[r²SCAN] Sc2ZrPd3 (P4/mmm, #123), (110)-oriented surface, t_film = 6.8 Å: surface energy γ = 1.31 J/m^2